DFT results

Within r2SCAN+rVV10, SrGa2Te4 (strontium gallium telluride) in I4/m is found to have an electric field gradient (EFG) V_zz at strontium nuclei of 11.7 ×10²¹ V/m², an electric field gradient asymmetry η at the strontium nucleus of 0.00, a magnitude of e²qQ/h at the Sr site of 86.1 MHz, a highest-frequency Sr NQR line of 14.3 MHz, an electric field gradient (EFG) V_zz at gallium nuclei of -0.114 ×10²¹ V/m² and an electric field gradient asymmetry η at the gallium nucleus of 0.00.